First-principles data

r2SCAN run on CaMnF6 (calcium manganese fluoride) (Fm-3m, #225) finished: maximum local spin moment = 2.755 Bohr magnetons
rVV10 run on NbSe5 (niobium selenide) (Cmcm, #63), ultrathin sheet, 2 layers (remark: doubtful) finished: electron work function = 4.52 eV
HSE06 run on Mg2RhAl3 intermetallic (P63/mmc, #194), (10-10) surface plane, 9.1 Å film finished: electron work function = 3.92 eV
r2SCAN run on CoGeIrO6 (P-31m, #162) finished: formation energy per atom = -1.13 eV per atom